First-principles data

- m-HfO2(-111) with surface hydroxyls present as bridging OH (2.3 nm⁻²) and terminal OH (2.3 nm⁻²), bis(ethylcyclopentadienyl)ruthenium adsorbed on a full inhibitor layer of (dimethylamino)trimethylsilane (bound by SiMe3(NMe2) + H* → SiC3H9* + C2H7N; 3.1 per nm²), less one molecule per cell,, surface cell area 1.31 nm²: r2SCAN+rVV10 (remark: not checked against measurements; the reference layer relaxed to a lower form) energy of molecular adsorption, with negative values meaning bound -0.71 eV